First-principles data

Crystal; Symmetry; System; Theory; Remark; Result
trigonal W4S7Se; P3m1; uniaxial strain ∥ [11-20]: -1%; GFN1-xTB (tight binding); doubtful: it relaxed to a cell whose proportions differ from the given one's by over 8%; "directional harmonic mean hole mass ⟨1/mh*⟩⁻¹ 0.777 m_0; strain energy 1.080 meV/atom; uniaxial stress (tension positive) -2.034 GPa"
cubic Ti6PtNi6Ga16; Fm-3m; -; GGA-PBE; -; V/N 15 Å³/atom